r2SCAN+rVV10 run on hydroxylated α-quartz SiO2(0001) (9.7 geminal silanols/nm²), etch step (*O)SiF3 + HF(g) + MeOH(g) → *OH + CH3OH(g) + SiF4(g) (HF breaking the last Si-O back bond, with MeOH as the proton's relay; once the site has reacted with 1 HF), 1.44 nm² cell (remark: this method missed its lab check on barriers) finished: barrier height ΔE‡ above the adsorbed pre-reaction complex = 1.02 eV, transition state energy ETS referenced to the free reactants = -0.39 eV, reverse barrier height measured from the adsorbed product state = 0.57 eV, maximum energy increase from any state to any later state along the reaction path, counting desorption = 1.21 eV
HSE06-D3(BJ)//r2SCAN+rVV10 with a ωB97M-V cluster correction run on hydrogen-terminated germanium (111) with one Ge-H bond per top-layer atom, etch step (*Ge)3GeCl + HCl(g) → (*Ge)2GeCl2 + *GeH (HCl breaking the Ge-Ge back bond), 1.25 nm² cell (remark: r2SCAN+rVV10 missed its lab check on barriers) finished: barrier height ΔE‡ above the adsorbed pre-reaction complex = 2.29 eV, transition state energy ETS referenced to the free reactants = 2.06 eV, Ea,rev = 1.58 eV